1. lutetium nickel silicide LuNi₂Si₂ (space group I4/mmm, no. 139): PET-MAD-S 1.6 (machine-learned potential) softest optical mode frequency at q = 0 (negative if unstable) 123.9 cm-1
2. wurtzite beryllium sulfide, under 10 GPa pressure: DFT (PBEsol) softest optical mode frequency at q = 0 (negative if unstable) 148.9 cm-1, one-third of the trace of the high-frequency dielectric tensor 5.593
3. 9R Li (space group R-3m), +2% uniaxial strain along [0001], other dimensions held: BLYP softest optical mode frequency at q = 0 (negative if unstable) 103.1 cm-1
4. TiS2 (space group P-3m1), +2% biaxial strain in the (0001) plane: GFN1-xTB (tight binding) (remark: doubtful: it relaxed to a cell whose proportions differ from the given one's by over 8%) softest optical mode frequency at q = 0 (negative if unstable) 216.3 cm-1
5. half-Heusler yttrium platinum antimonide: SevenNet-0 (machine-learned potential) softest optical mode frequency at q = 0 (negative if unstable) 112.9 cm-1
6. B₃N₂Sb (space group P31m, no. 157): rev-vdW-DF2 softest optical mode frequency at q = 0 (negative if unstable) 254.6 cm-1
7. strontium zinc phosphide SrZn₂P₂ (space group P3̄m1, no. 164), [112̄0], [0001] shear strain component = +3%: PET-MAD-S 1.6 (machine-learned potential) softest optical mode frequency at q = 0 (negative if unstable) 91.64 cm-1
8. Ni₄GeS₈ (space group F4̄3m, no. 216): PET-OMat-S (machine-learned potential) softest optical mode frequency at q = 0 (negative if unstable) 100.8 cm-1
9. ordered In₀.₂₅Ga₀.₇₅Te (space group P3m1, no. 156): PET-OMat-S+D3(BJ) (machine-learned potential) softest optical mode frequency at q = 0 (negative if unstable) 20.83 cm-1
10. cadmium gallium oxide Cd₃Ga₂O₆ (space group R3m, no. 160): MACE-MPA-0 (machine-learned potential) softest optical mode frequency at q = 0 (negative if unstable) 26.61 cm-1
11. intermetallic TaAl (space group P4/mmm, no. 123): DFT (PBEsol) softest optical mode frequency at q = 0 (negative if unstable) 218.1 cm-1
12. wurtzite CdSe (space group P63mc), -1.6% biaxial strain in the (11-20) plane: PET-OMAD-S (machine-learned potential) softest optical mode frequency at q = 0 (negative if unstable) 30.31 cm-1
13. arsenic telluride, 2D sheet, uniaxial ε = +0.75% along the shortest lattice translation: DFT (PBEsol) softest optical mode frequency at q = 0 (negative if unstable) 37.32 cm-1
14. cubic cadmium telluride (space group F4̄3m, no. 216), biaxial ε∥ = +1%, (111) plane: DFT (PBEsol) softest optical mode frequency at q = 0 (negative if unstable) 139.0 cm-1
15. intermetallic Rh₆PtNi (space group P6̄m2, no. 187): MACE-MPA-0 (machine-learned potential) softest optical mode frequency at q = 0 (negative if unstable) 93.08 cm-1
16. lead mercury sulfide PbHgS₂ (space group R3m, no. 160): r²SCAN+rVV10 softest optical mode frequency at q = 0 (negative if unstable) 18.40 cm-1
17. gallium aluminum oxide GaAlO₃ (space group Pm3̄m, no. 221): MACE-MPA-0 (machine-learned potential) softest optical mode frequency at q = 0 (negative if unstable) -192.1 cm-1
18. intermetallic RuAl₂ (space group I4/mmm, no. 139): DFT (PBE) softest optical mode frequency at q = 0 (negative if unstable) 244.6 cm-1
19. intermetallic Ti₂Fe₃Ga (space group P6₃/mmc, no. 194): PET-OMat-S (machine-learned potential) softest optical mode frequency at q = 0 (negative if unstable) 87.49 cm-1
20. ordered HgS₀.₅Se₀.₅ (space group P3m1, no. 156), -3% biaxial strain in (0001), no Poisson relaxation: SevenNet-0 (machine-learned potential) softest optical mode frequency at q = 0 (negative if unstable) 10.23 cm-1
21. HfSSe (space group P3m1, no. 156): PBE+D3(BJ) softest optical mode frequency at q = 0 (negative if unstable) 108.5 cm-1, one-third of the trace of the high-frequency dielectric tensor 11.02; vs measured: HfSSe (CdI2 type, P-3m1): electronic permittivity 9.8 (in the basal plane, 298 K, infrared reflectance)
22. zinc germanium nitride (space group R3m, no. 160), in the unit cell of ZnSiN₂: DFT (PBEsol) softest optical mode frequency at q = 0 (negative if unstable) 107.2 cm-1
23. ordered Hf₀.₂₅Zr₀.₇₅S₂ (space group Pmm2, no. 25): DFT (PBE) softest optical mode frequency at q = 0 (negative if unstable) -66.74 cm-1
24. HfSeO, 2D sheet, strained +1% along both in-plane axes: r2SCAN meta-GGA softest optical mode frequency at q = 0 (negative if unstable) 128.7 cm-1